First-principles data

| Formula | System | Functional | Remark | IR intensity loss per cell (equivalent single line of the same peak height) [km/mol] |
|---|---|---|---|---|
| (101)-oriented alpha-cristobalite SiO2 with 4.9 Q3 Si-OH surface sites per nm² | loss peak (mostly the C-H stretch of CH bonded to two C and Ru) in the infrared difference spectrum (after less before, reacting groups only, field normal to the surface, 20 cm-1 line width) of the step O-Ru(C5H5)* + HCOOH → O-Ru(O2CH)* + CpH (earlier: RuCp2 binds at O-H and loses Cp as CpH), 1.6 nm² cell | r²SCAN+rVV10 | not checked against measurements; the product may have lower forms | 1.9 |